Calculated properties

## Cd4Hg2Se2TeS3 [C2]
DFT-PBEsol results
unit-cell edge length a: 6.047 Å
unit-cell edge length b: 18.03 Å
c: 6.047 Å
density: 6.209 g/cc
⟨dNN⟩: 2.574 Å
conventional unit-cell parameter β: 90.01 °

## TiHf₂O₆ [#12]
DD-RSH-CAM results
theoretical band gap: 6.31 eV

## Al₄Co₅Ge [#123], +1% uniaxial strain along [001]
DFT-r2SCAN results
near-Fermi-level density of states (DOS, window half-width ≈ 0.2 eV): 0.331 states/eV per atom
degree of spin polarisation around EF: 31.63 %
max. atomic spin moment ms: 0.760 μB
E_strain: 0.855 meV atom⁻¹
uniaxial stress (tension positive): 2.228 GPa

## Zr₂N₂O [#139]
PET-MAD-S 1.6 (machine-learned potential) results
lowest optical phonon frequency at Γ (imaginary shown as negative): 160.3 cm⁻¹
κl,avg (300 K): 20.31 W/mK
lattice thermal conductivity perpendicular to the c axis at 300 K: 23.64 W/mK
c-axis component of the lattice thermal conductivity tensor at 300 K: 13.63 W/mK
isotopically pure lattice thermal conductivity κ_pure at 300 K, averaged over x, y and z: 20.60 W/mK

## CuPtBa₂N [#123]
DFT (LDA) results
remark: doubtful: it includes the strain energy of another functional's geometry
E_f: -0.46 eV per atom

## WPbF₆ [#225], on the lattice of CaWF6
DFT (LDA) results
lowest optical phonon frequency at Γ (imaginary shown as negative): -162.1 cm⁻¹

## HgTe [F-43m], +1% biaxial strain in the (110) plane
PBEsol+SOC results
E_strain: 1.334 meV atom⁻¹
average in-plane normal stress (+ tensile, − compressive): 0.667 GPa

## RbMg₄P₂Bi [#166]
DFT-PBEsol results
electron effective mass m*: 0.11 mₑ

## SnGe₃SeS₂Te [#6]
rVV10 results
electron effective mass m*: 0.43 mₑ

## Bi₂Sc₄AsTe [#65]
DFT (LDA) results
near-Fermi-level density of states (DOS, window half-width ≈ 0.2 eV): 0.404 states/eV per atom

## La₃ZnO [#221]
SCAN results
cell volume per atom: 25.0 Å^3/atom

## Zr₃Mg [#59]
DFT-r2SCAN results
unit-cell edge length a: 5.181 Å
unit-cell edge length b: 6.270 Å
c: 5.595 Å
density: 5.445 g/cc
⟨dNN⟩: 3.123 Å

## AlAu₃ [#123]
DFT-r2SCAN results
out-of-plane (c-axis) ρλ product: 8.608 10⁻¹⁶ Ω m²

## SnCsH₂Br [#8]
DFT (LDA) results
theoretical band gap: 1.37 eV

## WPt2Cu [P4/mmm], -1.5% biaxial strain in the (100) plane
DFT-HSE06 results
cell volume per atom: 14.1 Å^3/atom

## Y₃LaSb₂Se₂ [#6]
DFT-r2SCAN results
minimum first-shell distance around Sb: 3.030 Å
longest Sb–neighbour distance in the first coordination sphere: 3.148 Å